compound, system, theory, remark, "energy of reactive adsorption from the gas phase, negative for exothermic adsorption [eV]"
ClF3 on a-Si3N4 with 4.3 NH2 and 4.3 NH per nm², "coverage 0.86 per nm², reacted: split into FCl (unbound) and 2 × F (on Si), 2 Cl-F bonds opened", HSE06-D3//r²SCAN+rVV10, "not checked against measurements; one small patch, and a learned potential made the glass; the surface is metastable, as it has a lower form; other products may be lower", -3.78